Simulation summary

Compound	Space group	Case	Theory	Remark	Result
In4GeS4	Pa-3	-	r²SCAN	-	density 4.71 g/cm³; energy above competing phases -16 meV/atom; cohesive energy 3.45 eV/atom
yttrium oxyselenide (Y2O2Se)	P-3m1, no. 164	-	r2SCAN with independent particles and HSE06's gap	-	Abbe number 23.6; spread of the onset of absorption between polarisations 0.29 eV; electronic permittivity by independent particles 5.00; limiting solar efficiency of a film 500 nm thick 0.2 %; absorption coefficient at 589 nm 0.00 per μm
InAlO3	P6_3/mmc, no. 194	-	r2SCAN with independent particles and HSE06's gap, at long wavelengths	-	long-wave birefringence by independent particles 0.045; long-wave refractive index by independent particles 1.84
CsCu3S3	Pm-3n, no. 223	-	r²SCAN	without scattering by electrons; metallic, and in good metals electrons carry most of the heat; the lattice part leaves out scattering by electrons, so may be too high	lattice thermal conductivity along a at 300 K by the Boltzmann equation in r2SCAN 3.55 W/(m K); lattice thermal conductivity along b at 300 K by the Boltzmann equation in r2SCAN 3.55 W/(m K); lattice thermal conductivity along c at 300 K by the Boltzmann equation in r2SCAN 3.55 W/(m K); mean lattice thermal conductivity with one isotope of each element at 300 K by the Boltzmann equation in r2SCAN 3.56 W/(m K); lattice thermal conductivity in its best direction at 300 K by the Boltzmann equation in r2SCAN 3.55 W/(m K)
rock-salt lead polonide	-	(100) surface	r²SCAN	-	surface energy 0.21 J/m²
Al5Sb3Te3	Cm, no. 8	-	r2SCAN, of the electrons alone, at long wavelengths	-	birefringence 0.036; refractive index 2.969
Sb3O4Cl	P2/c, no. 13	-	the Bethe-Salpeter equation for an X-ray absorption spectrum (on r2SCAN's bands)	-	cross-section at the first peak of the Cl K edge by the Bethe-Salpeter equation 0.20 Mb
SiSe	Pmna	-	r²SCAN	-	volume 27.9 Å³ per atom